DFT results

Crystal	System	Functional	Remark	Result
amorphous phase of In-Ga-Zn-O with 1:4:1 cation stoichiometry	Ga atom (neighbours O at 1.82, 1.87 and 1.94 Å; H at 1.57 Å; nearest metal Ga at 3.14 Å; 1.57 Å from the defect) at an O vacancy holding two H (charge +2; as one H on metal and a hydroxyl; the missing O was bonded to 2 Ga and 1 Zn; nearest metals Ga at 1.9 Å, Ga at 2.2 Å, Zn at 2.6 Å, Ga at 3.0 Å and Ga at 3.6 Å)	r²SCAN	not checked against measurements; a learned potential made the glass; without the cell's charged background, about 0.2 eV higher per unit of positive charge; with the core hole its sign may differ	initial-state Ga 1s core-level shift (CLS) from the mean Ga binding energy in the defect-free film 0.56 eV; initial-state Ga 1s core-level binding energy shift relative to the same atom in the defect-free structure 0.54 eV
lone Al ad-atom on Mo(211)	-	transition-state theory on PBEsol with r²SCAN+rVV10's prefactor	the same calculation in r2SCAN+rVV10 missed its lab check on barriers	single-path hopping rate in the second most favorable direction at 25 °C 1.1e-18 s⁻¹; single-path hopping rate in the second most favorable direction at 100 °C 1.7e-12 s⁻¹; single-path hopping rate in the second most favorable direction at 250 °C 2.1e-05 s⁻¹; single-path hopping rate in the second most favorable direction at 400 °C 0.18 s⁻¹